Computed values

When a (110)-oriented NiAu₃ surface in P4/mmm (10.2 Å thick film) is calculated with vdW-DF3-opt1, the vacuum work function is 5.43 eV.
We ran vdW-DF-cx on a (101)-oriented TiTa₄W₅ surface in P4/mmm (9.4 Å thick film) and found that its vacuum work function is 3.56 eV.
We ran r2SCAN on a (100)-oriented CaPt₂Ga₂ surface in I4/mmm (8.2 Å thick film) and found that its vacuum work function is 3.87 eV.
When a (0001) slab of Sc₄Co₂Au (slab thickness of about 14 Å, indexed in the ordered cell, Sc atoms nearest the surface replaced with Zr) is calculated with MS1, the vacuum work function is 2.65 eV.
When a (100)-oriented SrCuZnGe₂ surface in P4/nmm (8.6 Å thick film) is calculated with r²SCAN+SOC, the vacuum work function is 3.82 eV.
We ran HISS on a (112̄0)-oriented PdNiAuIn₂ surface in P3m1 (4.3 Å thick film) (remark: doubtful) and found that its vacuum work function is 4.41 eV.
We ran LDA on a (0001)-oriented Co₂Ga₂Sn surface in P3̄m1 (4.9 Å thick film) and found that its vacuum work function is 5.00 eV.
When a sheet of LuHCl in R-3m (1 layer) is calculated with r²SCAN+D3(BJ) (remark: doubtful), the vacuum work function is 3.03 eV.
When the (001) surface of Zr2TiRh3 in Immm (21.9 Å film) is calculated with PBEsol, the vacuum work function is 3.89 eV.
When a (100)-oriented RuRh₈ surface in I4/mmm (12.0 Å thick film) is calculated with PBEsol, the vacuum work function is 4.61 eV.
When a (112̄0)-oriented YSiO surface in R3̄m (9.4 Å thick film) is calculated with rev-vdW-DF2, the vacuum work function is 3.67 eV.
We ran rVV10 on a (111) slab of Pd₆Zn₂B (≈9-Å-thick layer, indices in the ordered crystal's lattice basis) and found that its vacuum work function is 5.04 eV.
We ran r²SCAN+SOC on a (001)-oriented CuSn₂ surface in Pnma (11.7 Å thick film) and found that its vacuum work function is 4.58 eV.
When a two-dimensional structure of beta-TcCl₃ (number of layers: 3) is calculated with TASK, the vacuum work function is 5.48 eV.
We ran r2SCAN on a (110) slab of YSc₂Cu (slab thickness of about 8 Å, indexed in the ordered cell, Sc atoms nearest the surface replaced with Li) and found that its vacuum work function is 3.03 eV.
We ran r²SCAN+SOC on a (100)-oriented Nb₆Mo surface in C2/m (5.1 Å thick film) and found that its vacuum work function is 4.05 eV.
When a (110)-oriented Y₅PtAu₄ surface in P4/mmm (10.0 Å thick film) is calculated with r2SCAN, the vacuum work function is 3.30 eV.
When a (110)-oriented Sc₃AuIn₂ surface in P4/mmm (9.4 Å thick film) is calculated with r2SCAN, the vacuum work function is 3.86 eV.
We ran r²SCAN+rVV10 on a (112̄0)-oriented Ti₄SnC₂Se surface in P6̄m2 (8.0 Å thick film) and found that its vacuum work function is 3.91 eV.
When a two-dimensional structure of Hf₂TaSe₆ in R3̄ (number of layers: 3) is calculated with r²SCAN+D3(BJ), the vacuum work function is 5.00 eV.
When the (100) surface of Co2Cu5 in Immm (6.1 Å film) is calculated with r²SCAN+rVV10, the vacuum work function is 4.43 eV.
When the (010) surface of RuBiSb in P21/c (6.8 Å film) is calculated with PBEsol, the vacuum work function is 4.48 eV.
When the (10-10) surface of TaMoSi in P-62m (17.9 Å film) is calculated with rev-vdW-DF2, the vacuum work function is 4.75 eV.
When a (112̄0)-oriented Sr₂P surface in R3̄m (4.5 Å thick film) is calculated with r2SCAN, the vacuum work function is 2.60 eV.